Computed values

## cleavage of RuCl2(CO)3* into RuCl(CO)3* and Cl* on CsCl-structured RuSi(110) with Ru/Si termination and 10.3 preadsorbed H per nm², cell cross-section 0.97 nm^2
rev-vdW-DF2 results
d(Ru–Cl) at the transition state for the bond being cleaved: 3.05 angstrom
TS imaginary mode frequency with a frozen slab (absolute value): 99 cm⁻¹
Q_ads^TS (Bader, net): -0.87 e
zero-point energy contribution to the forward activation barrier: 0.00 eV